First-principles data

r²SCAN gives the (11-20) facet of hexagonal gadolinium(III) oxide (P-3m1) (slab thickness = 7.4 Å) a net magnetization of 2.80 μB/atom. vdW-DF2 gives Hf5ScMn2Ru4 (I4/mmm) a net magnetization of 0.06 μB/atom. rVV10 predicts that a sheet of chromium selenide bromide (P3m1) (number of layers: 2) has a net magnetization of 1.00 μB/atom. BEEF-vdW gives MnSnSe4 (P-1) a net magnetization of 0.47 μB/atom. GGA-PBEsol predicts that the (11-20) facet of RuCo2Ni (R3m) (slab thickness = 5.1 Å) has a net magnetization of 0.96 μB/atom. vdW-DF-C09 gives Rh7Ni2 (P-31m) a net magnetization of 0.13 μB/atom. HSE predicts that the (100) facet of lanthanum cobalt oxide (Pnma) (slab thickness = 10.6 Å) has a net magnetization of 0.40 μB/atom. GGA-PBEsol predicts that the (100) facet of CoCuAl (P2_1/m) (slab thickness = 11.5 Å) has a net magnetization of 0.42 μB/atom. SCAN+rVV10 predicts that Mn3Al5 (P4/mmm) has a net magnetization of 0.76 μB/atom. r²SCAN gives the (110) facet of CaCoTeO5 (C2/c) (slab thickness = 10.1 Å) a net magnetization of 0.38 μB/atom. GGA-PBEsol gives the (010) facet of double perovskite La2NiRuO6 (slab thickness = 8.5 Å) a net magnetization of 0.29 μB/atom. N12 predicts that Ti4Ag3Au3 (Cmmm) has a net magnetization of 0.04 μB/atom. HSE12 gives Cu2Co2Cl6IBr (P1) a net magnetization of 0.67 μB/atom. HSE predicts that the (010) facet of MnAlSi (Pnma) (slab thickness = 4.5 Å) (remark: doubtful) has a net magnetization of 0.75 μB/atom. GGA-PBEsol predicts that the (110) surface of Ba2PoMnO6 (Fm-3m) (5.8 Å film) (remark: not the ground state) has a net magnetization of 0.30 μB/atom. PBEsol+SOC gives Co2NiAl3 (P3m1) a net magnetization of 0.39 μB/atom.